1. hexagonal Fe3Rh7O15 (P63/mcm): r²SCAN+U magnetization M 0.20 μB/atom
2. tetragonal Ge3MoN3 (P4/nmm): r2SCAN magnetization M 0.00 μB/atom
3. tetragonal Th2MnCoC2H2 (P42/mnm): r2SCAN magnetization M 0.00 μB/atom
4. triclinic GaHfBO5 (P-1): r2SCAN magnetization M 0.00 μB/atom
5. triclinic VWSi2 (P1): r2SCAN magnetization M 0.00 μB/atom
6. WMo2O7 (P4/mbm): r²SCAN+rVV10 (remark: the magnetic order is undecided) magnetization M 0.06 μB/atom
7. monoclinic Sc5Ni2 (C2/c): r2SCAN magnetization M 0.00 μB/atom
8. tetragonal tellurium(IV) oxide (P-421m): r²SCAN+D4 magnetization M 0.00 μB/atom
9. tetragonal Li8Au (I4/mmm): r2SCAN magnetization M 0.00 μB/atom
10. tetragonal LiFeSe2 (P42/mcm): r²SCAN+rVV10 magnetization M 0.00 μB/atom
11. tetragonal WBi (P-4m2): r²SCAN+rVV10 magnetization M 0.00 μB/atom
12. hexagonal Mo3GaC2 (P-6m2): r2SCAN magnetization M 0.00 μB/atom